{"compound": "CaCu₄Si₃", "space_group": "#123", "method": "LDA", "mean density of states in a window of roughly ±0.4 eV centred on E_F [states/eV per atom]": 0.366}
{"compound": "AgGaBr₂I₂", "space_group": "#1", "system": "Ga(Ag)× defect, 30-atom host supercell, chemical potentials taken from the elemental phases", "method": "SOGGA", "remark": "doubtful: it includes the strain energy of another functional's geometry", "formation energy E_f [eV]": 0.0}
{"compound": "MgZrO3", "space_group": "R-3", "method": "GGA-PBEsol", "E_form [eV per atom]": -3.2}
{"compound": "Sc₄PdCu₂Ga", "space_group": "#166", "method": "PET-OMat-S (machine-learned potential)", "mean atomic volume [A^3/atom]": 18}
{"compound": "L12 VRh₃", "system": "Zr(V) defect, 1 in every 8 substituted", "method": "GGA-PBEsol", "mean density of states in a window of roughly ±0.4 eV centred on E_F [states/eV per atom]": 0.733}
{"compound": "(100) TiPtSi₂ surface", "space_group": "#31", "system": "4.0 Å thick layer", "method": "WC", "mean density of states in a window of roughly ±0.2 eV centred on E_F [states/eV per atom]": 0.567}
{"compound": "ordered LaSe₀.₅S₀.₅Te₂", "space_group": "#6", "method": "optB88-vdW", "mean density of states in a window of roughly ±0.4 eV centred on E_F [states/eV per atom]": 0.200}
{"compound": "Co2AlSi2", "space_group": "P-3m1", "system": "(10-10) surface, 6.7 Å film", "method": "HSE", "workfunction [eV]": 4.6}